Calculated properties

trigonal ordered VSe1.75S0.25 [P3m1, no. 156] by rVV10 → electronic density of states near the Fermi level (within about 0.4 eV) 0.622 states/eV per atom, spin polarisation in the vicinity of the Fermi level 33.46 %, maximum local spin moment 1.064 μB, ΔE_mix vs. P-3m1 VSe2 and P-3m1 VS2 -5.793 meV per atom
tetragonal CaPt2AlGe [P4/nmm, no. 129], (100) surface, film thickness 4.1 Å by HSE06 (remark: doubtful) → work function φ 3.6 eV